DFT results

Ge2Te3 (space group R-3) | r²SCAN+rVV10 | mass density: 5.17 g/cm^3 | decomposition energy (negative if stable): 2 meV per atom | cohesive energy: 3.18 eV/atom
Bi₃GaS₆ (space group Cmc2₁) | DFT-r2SCAN | mass density: 5.94 g/cm^3 | decomposition energy (negative if stable): 33 meV per atom | cohesive energy: 3.23 eV/atom
pyrite-type CdS₂ | DFT-r2SCAN | mass density: 4.59 g/cm^3 | decomposition energy (negative if stable): 51 meV per atom | cohesive energy: 2.80 eV/atom
Hf3Zr9O4 (space group R32) | r²SCAN+rVV10 | mass density: 8.37 g/cm^3 | decomposition energy (negative if stable): 4 meV per atom | cohesive energy: 6.87 eV/atom | DOS(EF): 0.34 per eV per atom
Pd₂Cd (space group Pnma) | DFT-r2SCAN | mass density: 11.08 g/cm^3 | decomposition energy (negative if stable): -7 meV per atom | cohesive energy: 3.45 eV/atom | DOS(EF): 0.25 per eV per atom
C15 HoRh₂ | DFT-r2SCAN | mass density: 11.86 g/cm^3 | decomposition energy (negative if stable): -76 meV per atom | DOS(EF): 0.48 per eV per atom
CaPt₅As (space group R-3) | DFT-r2SCAN | mass density: 14.90 g/cm^3 | decomposition energy (negative if stable): 24 meV per atom | cohesive energy: 5.35 eV/atom | DOS(EF): 0.55 per eV per atom
β-potassium bismuth sulfide | DFT-r2SCAN | mass density: 4.75 g/cm^3 | decomposition energy (negative if stable): -68 meV per atom | cohesive energy: 3.19 eV/atom
Ta7Mo5 (space group P4/mmm) | DFT-r2SCAN | mass density: 14.34 g/cm^3 | decomposition energy (negative if stable): 4 meV per atom | cohesive energy: 7.16 eV/atom | DOS(EF): 0.85 per eV per atom
Pr₇CrNb₈O₃₂ (space group C2) | DFT-r2SCAN | mass density: 5.96 g/cm^3 | decomposition energy (negative if stable): 43 meV per atom
Ta2Mo (space group I4/mmm) | DFT-r2SCAN | mass density: 14.81 g/cm^3 | decomposition energy (negative if stable): -2 meV per atom | cohesive energy: 7.34 eV/atom | DOS(EF): 0.92 per eV per atom
La₇Ag₈ScO₁₆ (space group R-3m) | B3LYP | mass density: 5.74 g/cm^3 | decomposition energy (negative if stable): 33 meV per atom